Calculated properties

At the DFT-r2SCAN level, orthorhombic NiSiW [Pnma, orthorhombic] shows a volume per atom of 12.5 Å³/atom.
According to r2SCAN+U+rVV10, monoclinic F₃MnO₄Rb₂S [P2₁/c, monoclinic] has a maximum atomic magnetic moment μ_max of 3.27 μB, a magnetisation μ0M of 0.00 T and a min(E_non-FM) − EFM of -7 meV per magnetic atom.
According to DFT-r2SCAN, O3-type CrNaS₂ has a net magnetization of 0.75 μB/atom.
According to DFT-r2SCAN, hexagonal Al₃Rh₂Y [P6/mmm, hexagonal] has a crystallographic density Dx of 6.10 g/cm^3, a formation energy with respect to competing phases of 26 meV/atom, an E_coh of 5.26 eV atom⁻¹ and a total DOS at the Fermi energy of 0.55 per eV per atom.